DFT results

formula & symmetry & theory & result \\
\hline
NaIrTl2H6 & P-3m1 & r²SCAN & energy separation ΔE to the next valence band 0.00 eV \\
Ir2 Ni1 Sc1 & P4/mmm & r²SCAN & Bader volume averaged over Sc sites 8.8 Å3; Bader volume averaged over Ni sites 11.6 Å3; Bader volume averaged over Ir sites 18.2 Å3 \\
SrGa2GeO6 & C2/c & HSE06 & calculated minimum direct band gap 4.42 eV; calculated band gap in the presence of spin-orbit coupling 4.30 eV \\
Cl2 F1 Mn1 & C2/m & r2SCAN+U & E_form -1.74 eV atom⁻¹ \\
Li1 Pd1 Pt6 & Fm-3m & r²SCAN & CIE L* 90; a* coordinate in CIELAB color space -1; colour coordinate b* 5; chroma in the CIE L*a*b* colour space 5 \\
Pd12 Sc1 Ti3 & P4/mmm & r²SCAN & ε′(633 nm) 0.66; imaginary part of the dielectric function at 633 nm 51 \\
Fe1 Ir2 Rh9 & P4/mmm & r2SCAN + SOC & MCA constant 0.65 MJ/m³; magnetocrystalline anisotropy (MCA) 0.67 meV per magnetic atom \\
Ag1 La2 Pt2 & P4/mbm & r²SCAN & imaginary part of the dielectric constant due to interband transitions at 3 eV 13; imaginary part of the dielectric constant due to interband transitions at 5 eV 8.3 \\
As2 Ca1 Hf1 O8 & I-4m2 & HSE06 & calculated energy band gap 5.70 eV \\
Li3 Rh4 W1 & I4/mmm & r²SCAN & plasma energy ħω_p 4.72 eV; r.m.s. Fermi speed 5.76 ×10⁵ m/s; interconnect figure of merit ρλ 13.3 ×10⁻¹⁶ Ω m²; minimum plasma frequency 4.40 eV; largest intraband plasma frequency 4.87 eV; product of bulk resistivity and mean free path (ρ0λ) along the optimal axis 12.2 ×10⁻¹⁶ Ω m² \\
Np1 O6 Tl2 Y1 & Fm-3m & r2SCAN shifted to the HSE06 gap & refractive index extrapolated to infinite wavelength 2.39; high-frequency dielectric constant 5.70; refractive index at a wavelength of 589 nm 2.59; energy at which direct absorption first reaches 1 per micrometre 1.78 eV; calculated E_onset − Eg 0.12 eV; energy at which direct absorption first reaches 10 per micrometre 3.64 eV \\
F5 Fe1 Na1 O1 Rb2 & I4mm & r2SCAN+U & nearest-neighbour Fe–O distance 1.66 Å; nearest-neighbour Fe–F distance 1.91 Å; nearest-neighbour Na–F distance 2.28 Å; nearest-neighbour Rb–F distance 2.94 Å \\
Ca2 K1 O6 Pu1 & R3 & r2SCAN+U & E_form -2.73 eV atom⁻¹ \\
Co1 Rh2 Se2 & Ibam & r²SCAN & EFG Vzz (Co) 4.74 ×10²¹ V/m²; EFG asymmetry (Co) 0.75; Co quadrupolar coupling constant CQ (absolute value) 48.1 MHz; highest ν_NQR(Co) 9.69 MHz; EFG Vzz (Rh) 5.68 ×10²¹ V/m²; EFG asymmetry (Rh) 0.60 \\
CsCaScBr6 & P312 & r2SCAN+rVV10 shifted to the HSE06 gap & energy at which direct absorption first reaches 1 per micrometre 4.93 eV; calculated E_onset − Eg 0.00 eV; energy at which direct absorption first reaches 10 per micrometre 4.97 eV; direct absorption coefficient at 589 nm 0.00 per μm; ideal solar cell efficiency η (thickness L = 0.5 μm, direct absorption) 0.0 % \\
Bi2NiRhO8 & P2/m & HSE06 & calculated minimum direct band gap 0.98 eV \\